Calculated properties

Ge3Si3N8 (space group No. 5) was studied in MACE-MPA-0 (machine-learned potential), where its bulk modulus equals 210 GPa.
Within DFT (PBEsol), MgNaF3 (space group No. 221) is found to have a bulk modulus of 75 GPa. As measured, MgNaF3 (orthorhombic perovskite, Pnma) has a bulk modulus of 75.7 GPa (single crystal, 298 K, adiabatic).
PbMg4SiO8 (space group No. 216) was studied in DFT (PBEsol), where its bulk modulus equals 148 GPa.
In2Ga2P2SbAs (space group P1) was studied in PET-MAD-S 1.6 (machine-learned potential), where its bulk modulus equals 60 GPa.